Computed values

According to a mean-field microkinetic model on optB88-vdW//rev-vdW-DF2 (worse than guessing on published processes), thermal Mo ALD on Mo(110) with Mo((CH₃)₃CN)2Cl₂ as the precursor and then O₂ as the co-reactant (doses: 10 Pa for 2 s then 100 Pa for 10 s, with 5 s purges) (remark: this model missed its lab check; the model has no sink for the precursor's carbon, so any that stays limits growth; saturation is unsure, as dense layers rebuild the surface; no growth of Mo, with solid MoO2 favoured; that may be false, as this functional puts deposition too far uphill) has a net growth per cycle (GPC) of Mo at 300 °C of 0.00 atoms/nm² and a net growth per cycle (GPC) of Mo at 400 °C of 0.00 atoms/nm².
At the a mean-field microkinetic model on r2SCAN+rVV10//rev-vdW-DF2 (worse than guessing on published processes) level, thermal ALD of MoSi₂ on Si-terminated tetragonal MoSi₂(112) using MoI₄ and then SiH₄ (doses: 10 Pa for 2 s then 100 Pa for 10 s, with 5 s purges) (remark: this model missed its lab check; growth from the precursor alone may be false; saturation is unsure, as dense layers rebuild the surface; no growth of MoSi2; that may be false, as this functional puts deposition too far uphill; not yet steady) shows a net growth per cycle (GPC) of Mo at 100 °C of 0.014 atoms/nm² and a net growth per cycle (GPC) of Si at 100 °C of -0.013 atoms/nm².
According to a mean-field microkinetic model on optB88-vdW//rev-vdW-DF2 (worse than guessing on published processes), the three-pulse thermal ALD process for Mo₃Si with MoF₆ first, SiHCl₃ second and H₂ third on Si-terminated Mo₃Si(110) (doses: 10 Pa for 2 s then 100 Pa for 10 s then 100 Pa for 10 s, with 5 s purges) (remark: this model missed its lab check; some by-products' volatility is assumed; saturation is unsure, as dense layers rebuild the surface; no growth of Mo3Si; that may be false, as this functional puts deposition too far uphill; not yet steady) has a net growth per cycle (GPC) of Mo at 100 °C of 0.00 atoms/nm² and a net growth per cycle (GPC) of Si at 100 °C of -0.011 atoms/nm².